DFT results

[DFT-HSE06] diamond cubic silicon (Fd-3m), arsenic in an interstitial position (As_i), charge 0, spin 1/2, about Cs symmetry, nucleus: Si with 4 Si at 2.36 to 2.39 Å, 3.04 Å from the atom with the most spin, mean of 2 alike (remark: the isotropic part lacks core polarization): ²⁹Si Fermi contact term = -62.4 MHz, ²⁹Si dipolar hyperfine coupling T (A∥ = a_iso + 2T) = -1.32 MHz
[DFT-r2SCAN] monoclinic HfO2 (P21/c), F on O's site next to Sn on Hf's site, charge -1, on the O site with 3 Hf at 2.04 to 2.14 Å: average Bader charge of 3 O atoms 2.4 Å from the defect center = -1.31 e, q_Bader(Hf) for one atom 2.8 Å from the defect center = 2.65 e, q_Bader(O) for one atom 2.9 Å from the defect center = -1.34 e, q_Bader(Hf) for one atom 3.1 Å from the defect center = 2.64 e, average Bader charge of 2 O atoms 3.1 Å from the defect center = -1.31 e, q_Bader(O) for one atom 3.2 Å from the defect center = -1.36 e
[ωB97M-V//ωB97X-D3(BJ)] gas-phase dissociation Ir(CO)(PMe3)⁺ → Ir(PMe3) + CO⁺ (remark: not checked against measurements; includes a large, rough spin-orbit shift): energy of dissociation at 0 K = 9.65 eV
[PBE0-D3(BJ)//ωB97X-D3(BJ)] the gas-phase ion-pair formation e⁻ + AlCl2(OH2) → AlCl(OH2)⁺ + Cl⁻ + e⁻ (remark: not checked against measurements): thermochemical threshold E_th(0 K) = 7.57 eV
[r2SCAN with semicore states] low-density amorphous InGaZnO4 (5.53 g/cm³), O atom (bonded to 1 In and 2 Ga at 1.84 to 2.23 Å), defect-free, quenched sample 4 (remark: such values missed their lab check; a learned potential made the glass; the sign means little, as η is near 1): ¹⁷O C_Q = 5.16 MHz
[r2SCAN+rVV10//rev-vdW-DF2] NO/t-MoSi2(112), Si-terminated surface, 1.24 nm² cell (remark: not checked against measurements; the surface itself rearranges; at best metastable in rev-vdW-DF2; lies above a mixture of thinner and denser layers in rev-vdW-DF2): integral adsorption energy per adsorbate at 8.1 nm⁻² (negative if bound) = -2.48 eV
[LAK + a Boltzmann-Landauer line model] polycrystalline CsCl-type IrAl interconnect with a 1 nm non-conducting liner, trench twice as deep as wide, 295 K, diffuse walls, grain length a third of the conductor's width (remark: not checked against measurements; some of the line model's inputs missed their lab checks; the grain boundaries' resistance may not be converged): line resistance (12 nm trench width) = 14400 Ω/μm
[transition-state theory on ωB97M-V//r2SCAN+rVV10] amorphous SiO2 film surface with an areal OH density of 4.1/nm², H2O adsorbed on a full inhibitor layer of methanesulfonic acid (bound by MeSO3H + OH* → CH3SO3* + H2O; 3.4 per nm²), 1.45 nm² cell (remark: r2SCAN+rVV10 missed its lab check on layers' densities and losses; one patch of a glass that a learned potential made; the slab has a lower form): Arrhenius activation energy for molecular desorption (250 °C) = 0.47 eV, log10 of the molecular desorption rate constant in s⁻¹ at 150 °C = 9.7, log10 of the molecular desorption rate constant in s⁻¹ at 250 °C = 10.8, log10 of the molecular desorption rate constant in s⁻¹ at 350 °C = 11.5, log10 of the molecular desorption rate constant in s⁻¹ at 450 °C = 12.0
[binary-encounter-Bethe (BEB) theory on Hartree-Fock orbitals with an ωB97M-V threshold] gaseous BH(NEtMe), name: (ethylmethylamido)hydridoboron (remark: not checked against measurements): k_ion (Maxwellian electrons, k_BT = 2 eV) = 5.4e-16 m³/s, k_ion (Maxwellian electrons, k_BT = 3 eV) = 3.1e-15 m³/s, k_ion (Maxwellian electrons, k_BT = 5 eV) = 1.7e-14 m³/s, k_ion (Maxwellian electrons, k_BT = 10 eV) = 8.5e-14 m³/s
[binary-encounter-Bethe (BEB) theory on Hartree-Fock orbitals with an ωB97M-V threshold] gaseous MoCl2(CO), name: carbonyldichloromolybdenum (remark: not checked against measurements; Hartree-Fock's electronic state may differ from DFT's; a ground state's spin is unsure): k_ion (Maxwellian electrons, k_BT = 2 eV) = 3.2e-16 m³/s, k_ion (Maxwellian electrons, k_BT = 3 eV) = 2.7e-15 m³/s, k_ion (Maxwellian electrons, k_BT = 5 eV) = 1.8e-14 m³/s, k_ion (Maxwellian electrons, k_BT = 10 eV) = 9.2e-14 m³/s
[RPBE on rescaled r2SCAN geometries] TiN (titanium nitride) (Fm-3m), freestanding nanowire (growth direction [110], diameter 1.21 nm), 36 atoms per repeat, as Ti18N18: maximum atomic magnetic moment = 0.62 μ_B, algebraically smallest magnetic moment on any atom (largest moment defined as positive) = -0.62 μ_B, signed sum of atomic magnetic moments in the 36-atom cell = 0.01 μ_B
[harmonic transition-state theory on RPBE//rev-vdW-DF2] bond cleavage in SiICH3* to yield CH3* and SiI* on the Si-terminated TiSi(210) slab (bulk cell with b < c < a): decadic logarithm of the forward rate coefficient in s⁻¹ at 200 °C = -1.1, decadic logarithm of the forward rate coefficient in s⁻¹ at 300 °C = 1.4, decadic logarithm of the forward rate coefficient in s⁻¹ at 400 °C = 3.1, log10 of the backward rate constant in site⁻¹ s⁻¹ at 300 °C and unit coverages = 9.7
[ωB97M-V//ωB97X-D3(BJ)] gaseous RhCl(PF3)2, name: chlorobis(trifluorophosphine)rhodium (remark: not checked against measurements): vertical ionization energy = 9.34 eV, adiabatic ionization energy (AIE) = 8.87 eV, electron affinity at the fixed neutral geometry = 1.80 eV, EA (adiabatic) = 2.61 eV, first VDE of the corresponding monoanion = 3.33 eV
[DFT-PBEsol] monoclinic (P21/c) ZrO2 with Y on 6.25% of the cation sites, compensating vacancies on 1.56% of the O sites and uncompensated vacancies on 1.56% of the O sites, stress-free, one quasi-random Zr30Y2O62 cell (remark: not checked against measurements): relative energy (polar Pca2_1 phase = 0) = -38.2 meV per formula unit
[r2SCAN + Boltzmann transport with a constant mean free path] CaAu2 (Imma), r2SCAN structure, axes a < b < c (remark: not checked against measurements): orbital MR (B ⊥ I, Bλ = 100 T nm, three-axis average) = 2.5 %, orbital MR (B ⊥ I, Bλ = 1000 T nm, three-axis average) = 48 %, orbital Δρ_∥/ρ_0 averaged over three axes at Bℓ = 100 T·nm = 1.4 %, orbital Δρ_∥/ρ_0 averaged over three axes at Bℓ = 1000 T·nm = 22 %
[PBEsol + Boltzmann transport with a constant mean free path] Zr5Sn3B (P63/mcm), r2SCAN structure (remark: not checked against measurements): orbital MR (B ⊥ I, Bλ = 100 T nm, three-axis average) = 3.6 %, orbital MR (B ⊥ I, Bλ = 1000 T nm, three-axis average) = 65 %, orbital Δρ_∥/ρ_0 averaged over three axes at Bℓ = 100 T·nm = 1.6 %, orbital Δρ_∥/ρ_0 averaged over three axes at Bℓ = 1000 T·nm = 20 %